First-principles data

monoclinic K1 Mn1 P2 S7 [C2]; LDA; magnetic moment: 0.4 μB per atom
tetragonal rutile VO2, +2.4% biaxial strain in the (001) plane; rev-vdW-DF2; magnetic moment: 0.3 μB per atom
rhombohedral La1 O6 Ru1 Sc2 [R3]; PBE; magnetic moment: 0.1 μB per atom
tetragonal Co1 Ga1 Ni1 Ti1 [P4mm], on the lattice of TiCoNiAl; PBE; magnetic moment: 0.2 μB per atom
InVSe4 [P21/c], spins alternating (001) planes; PBE; magnetic moment: 0.0 μB per atom
tetragonal Mg2 Mn2 N1 [P4/mmm], +1% uniaxial strain along [100]; PBE (remark: not the ground state); magnetic moment: 0.9 μB per atom
triclinic Ni1 O6 Ta2 [P-1], +1% biaxial strain in the (001) plane; PBEsol; magnetic moment: 0.2 μB per atom
tetragonal Ge1 Nb1 O8 Si1 Ti1 [I-4m2]; WC; magnetic moment: 0.1 μB per atom